{"compound": "tetragonal MgF2(110)/tetragonal InGaAs2(100) [zincblende (110)]", "method": "r2SCAN+rVV10 with HSE06 band edges", "valence offset (film less substrate) [eV]": -6.44, "conduction offset (film less substrate) [eV]": 2.63}
{"compound": "cubic LaPb3(111) grown on hexagonal CaIn2P2(0001)", "method": "r2SCAN+rVV10", "shortest distance across [Å]": 2.95, "interface dipole [eV]": -0.753}